Calculated properties

We ran SOGGA11 on Ge substituting for P (site 1 of 3) in Ga4Al3P3Sb4 (Cm) (1 in 9) and found that its theoretical occupied-unoccupied gap is 0.000 eV. We ran PBEsol on a neutral missing N atom (v_N) (6-fold site) in N5Zr4 (C2/m) (27-atom supercell) and found that its density of electronic states g(E) within roughly 0.4 eV on either side of the Fermi level is 0.278 states/eV per atom.